| formula | symmetry | system | functional | density of states within about 0.2 eV of the Fermi level [states/eV per atom] |
|---|---|---|---|---|
| LaAg2Zn | R-3m, #166 | (11-20) surface, 11.4 Å slab | optB88-vdW | 0.802 |